Computed values

vdW-DF-cx run on Cu2LaSbO2SSe (Imm2) (remark: doubtful: it includes the strain energy of another functional's geometry) finished: excess enthalpy over a mechanical mixture of P4mm Cu2Sb2O2SSe and P4mm Cu2La2O2SSe = -11.83 meV per atom